1. monoclinic ordered K₀.₅Na₀.₅CeBr₄ (#10): DFT-HSE06 theoretical least direct gap 4.66 eV
2. monoclinic U₂(PO₄)₃ (#9): DFT-HSE06 theoretical least direct gap 1.79 eV
3. C12H13CdCl2N5 (P-1): DFT-HSE06 theoretical least direct gap 4.04 eV, theoretical band gap with spin-orbit coupling 4.04 eV
4. rhombohedral RbAsF₆ (#166): DFT-HSE06 theoretical least direct gap 8.28 eV, theoretical band gap with spin-orbit coupling 8.17 eV
5. rhombohedral Y₄Ge₃S₁₂ (#161): DFT-HSE06 theoretical least direct gap 3.01 eV, theoretical band gap with spin-orbit coupling 2.92 eV
6. VO₂(A) (#130): DFT-HSE06 theoretical least direct gap 2.47 eV
7. orthorhombic Na₂LiI₂Br (#36): DFT-HSE06 theoretical least direct gap 5.05 eV, theoretical band gap with spin-orbit coupling 4.71 eV, theoretical least direct gap with spin-orbit coupling 4.71 eV
8. cubic Na₆VBr₈ (#225): DFT-HSE06 theoretical least direct gap 4.19 eV
9. Tl2CdSiS4 (I-42m): DFT-HSE06 theoretical least direct gap 1.64 eV, theoretical band gap with spin-orbit coupling 1.39 eV, theoretical least direct gap with spin-orbit coupling 1.41 eV
10. KSmSiSe4 (P21): DFT-HSE06 (remark: 4f levels left out) theoretical least direct gap 3.09 eV
11. Cs2NpO2Br4 (C2/m): DFT-HSE06 theoretical least direct gap 2.64 eV
12. monoclinic TiSeO₃F₂ (#14): DFT-HSE06 theoretical least direct gap 4.46 eV, theoretical band gap with spin-orbit coupling 4.43 eV
13. orthorhombic K₂CdGe₂O₆ (#20): DFT-r2SCAN theoretical least direct gap 3.13 eV
14. Rb2Er2PaS6 (C2/m): DFT-HSE06 (remark: 4f levels left out) theoretical least direct gap 2.00 eV
15. Mg3Al2N4 (C2/c): DFT-HSE06 theoretical least direct gap 4.10 eV, theoretical band gap with spin-orbit coupling 4.10 eV
16. triclinic Cs₃PuS₃ (#2): DFT-HSE06 theoretical least direct gap 2.58 eV